First-principles data

compound; symmetry; theory; remark; result; experimental value
Cu3O2; Cmmm, #65; r2SCAN+U; -; "maximum local magnetic moment 0.65 μB; magnetisation μ_0M 0.00 T; E(lowest non-FM order) − E(FM) -22 meV per magnetic atom"; -
Ag2Ta2Se5; P-1, #2; r2SCAN+rVV10; -; "maximum local magnetic moment 0.39 μB; magnetisation μ_0M 0.00 T; abs((N_↑ − N_↓)/(N_↑ + N_↓)) at E_F 0.00 %; E(lowest non-FM order) − E(FM) -6 meV per magnetic atom"; -
Rb3Ba7Ni5Ir5O30; R3m, #160; r2SCAN; the magnetic order is undecided; "maximum local magnetic moment 1.77 μB; magnetisation μ_0M 0.14 T; abs((N_↑ − N_↓)/(N_↑ + N_↓)) at E_F 43 %; E(lowest non-FM order) − E(FM) -5 meV per magnetic atom"; -
CrNiC; Pnma, #62; r2SCAN; the magnetic order is undecided; "maximum local magnetic moment 1.37 μB; magnetisation μ_0M 0.04 T; abs((N_↑ − N_↓)/(N_↑ + N_↓)) at E_F 10 %"; -
chromium sesquisulfide; Pbcn, #60; r2SCAN+rVV10; -; "maximum local magnetic moment 2.78 μB; magnetisation μ_0M 0.85 T; E(lowest non-FM order) − E(FM) 18.5 meV per magnetic atom"; Cr2S3 (β, R-3): ordered moment = 1.82 μB (for Cr, 4.2 K, Cr III site)
Mn2NiSi3; P2_12_12_1, #19; r2SCAN; -; "maximum local magnetic moment 2.20 μB; magnetisation μ_0M 0.00 T; abs((N_↑ − N_↓)/(N_↑ + N_↓)) at E_F 0.00 %; E(lowest non-FM order) − E(FM) -26 meV per magnetic atom"; -
CaW2O6; Pmn2_1, #31; r2SCAN+U; -; "maximum local magnetic moment 0.72 μB; magnetisation μ_0M 0.00 T; E(lowest non-FM order) − E(FM) -46 meV per magnetic atom"; -
Mg2VO4; I41/amd; r2SCAN+U; the magnetic order is undecided; "maximum local magnetic moment 0.76 μB; magnetisation μ_0M 0.16 T; E(lowest non-FM order) − E(FM) 0.0 meV per magnetic atom"; -